Simulation summary

zinc-blende SiGe(110), 7.9 Å film, hydrogen-capped
functional: GGA-PBE
surface energy relative to the bulk and H2 molecules: 0.228 J/m²